Simulation summary

Al<sub>8</sub>AsP<sub>3</sub>Sb<sub>4</sub> in I-4m2; HSE06 hybrid DFT (remark: doubtful: it includes the strain energy of another functional's geometry); enthalpy of mixing ΔH<sub>mix</sub> from the P-4m2 end members Al<sub>2</sub>AsSb and Al<sub>2</sub>PSb: 1.373 meV atom⁻¹